## α-cristobalite SiO₂(101) with a single-silanol density of 4.9 nm⁻², band of the Hf-Cl stretch of Cl bonded to Hf (the higher in wavenumber of 2 such; one mode per cell) at the reacting site after the step Ge-O-H* + HfCl4 → Ge-O-HfCl3* + HCl (earlier: GeCl4 binds at O-H and loses Cl as HCl, then H2O replaces the grafted group's Cl with OH, releasing HCl (three times)), simulation cell of 1.6 nm²
r2SCAN+rVV10 results
remark: such values missed their lab check in r2SCAN+rVV10; the product may have lower forms; less sure, as it couples to atoms that were held
ω_harm: 397 cm⁻¹
harmonic frequency with H replaced by D: 396 cm⁻¹